Calculated properties

amorphous indium-gallium oxide (1:2 In:Ga), O atom (bonded to 3 In and 1 Ga; 3.11 Å from the defect) at interstitial H (charge -1; as H on metal; nearest metals Ga at 1.5 Å, In at 3.0 Å, In at 3.0 Å, Ga at 3.1 Å and Ga at 3.2 Å) / r2SCAN (remark: such values missed their lab check; a learned potential made the glass; usually not the lowest form at this charge) / quadrupole coupling C_Q of ¹⁷O: 1.64 MHz / field-gradient asymmetry η: 0.80
amorphous gallium-zinc oxide (5:1 Ga:Zn), O atom (bonded to 3 Ga; 3.63 Å from the defect) at interstitial H (charge -1; as a hydroxyl; nearest metals Ga at 2.6 Å, Zn at 2.7 Å, Ga at 3.1 Å, Ga at 3.2 Å and Ga at 3.3 Å) / LAK on r²SCAN geometries (remark: such values missed their lab check; a learned potential made the glass; metals trap two of the electrons, and in HSE06 such forms are almost never as stable as charge +1; includes a lasting rearrangement of the glass) / quadrupole coupling C_Q of ¹⁷O: 5.97 MHz
amorphous In-Ga-Zn oxide (In:Ga:Zn = 4:2:3), O atom (bonded to 2 In and 2 Zn; 2.46 Å from the defect) at an O vacancy (charge 0; the missing O was bonded to 3 In and 1 Zn; nearest metals In at 1.7 Å, In at 2.1 Å, Zn at 2.4 Å, In at 2.7 Å and Zn at 3.1 Å) / LAK on r²SCAN geometries (remark: such values missed their lab check; a learned potential made the glass; it may ionize in a larger cell) / quadrupole coupling C_Q of ¹⁷O: 3.54 MHz
amorphous gallium-zinc oxide (1:5 Ga:Zn), O atom (bonded to 4 Zn; 2.87 Å from the defect) (the higher in coupling of 2 such) at an O vacancy holding two H (charge +2; as one H on metal and a hydroxyl; the missing O was bonded to 2 Ga and 1 Zn; nearest metals Ga at 1.4 Å, Zn at 1.9 Å, Ga at 2.3 Å, Zn at 3.6 Å and Zn at 3.6 Å) / HSE06 on r²SCAN geometries (remark: such values missed their lab check; a learned potential made the glass; includes a lasting rearrangement of the glass) / quadrupole coupling C_Q of ¹⁷O: 1.72 MHz